First-principles data

## α-cristobalite SiO2(101) with 4.9 single silanols per nm², C atom (in C3H7Cl2HfO; bonded to H, O and 2 C) of the adsorbed product of the step O-HfCl3* + iPrOH → O-HfCl2(OiPr)* + HCl (earlier: HfCl4 binds at O-H and loses Cl as HCl), coverage 0.61 per nm²
r2SCAN ΔSCF on r2SCAN+rVV10 geometries results
remark: its lab check passed, but had no case like this; the product may have lower forms
core-level C 1s binding energy (from the vacuum level of the adsorbate-free surface, calibrated to one measured line): 291.96 eV